Calculated properties

We ran N12 on TiNbPd14 (Cmmm) and found that its excess enthalpy over a mechanical mixture of I4/mmm TiPd7 and I4/mmm NbPd7 is -3.942 meV per atom.